Simulation summary

Task: estimate the r2SCAN+rVV10 result for the NH3 + holey h-BN system (one molecule on a free-standing single layer, six atoms of one ring removed, 6 rim atoms bearing one H apiece) (at the saddle point for passage through the sheet) (remark: the gas bonds to the opening on its way, and may stay there; the molecule can also react with the sheet).
Answer: harmonic wavenumber of the guest with the sheet held still (highest mode) 3582 cm-1, harmonic wavenumber of the guest with the sheet held still (2nd highest mode) 3537 cm-1, harmonic wavenumber of the guest with the sheet held still (3rd highest mode) 3428 cm-1, harmonic wavenumber of the guest with the sheet held still (4th highest mode) 1668 cm-1, harmonic wavenumber of the guest with the sheet held still (5th highest mode) 1651 cm-1 and harmonic wavenumber of the guest with the sheet held still (6th highest mode) 1107 cm-1